Computed values

With PBE0-D3(BJ) on r2SCAN+rVV10 geometries, we obtain for the reaction Si-O + HBr → Si-Br + H-O of one molecule with one Si-O bond in BPSG with an atomic ratio B:P:Si = 3:2:14 (modeled as Si28B6P4O75) (for one representative 1.62 Å Si–O bond, attacked Si coordinated by 4 O, leaving O by 2 Si, Si–O–Si angle 142°) (remark: the glass is a bond-switching model; the attacked bond doesn't fully break) a theoretical E_g (Γ point, TS) of 4.96 eV and a theoretical HOMO–LUMO gap of the product cell at Γ of 6.30 eV.